With r2SCAN, we obtain for cubic CaTiO3 in Pm-3m, no. 221 (remark: doubtful: it includes the strain energy of another functional's geometry) a ΔEf of -3.40 eV/atom. Experiment gives CaTiO3 (Pnma) a formation enthalpy of -1660.6 kJ/mol (298 K).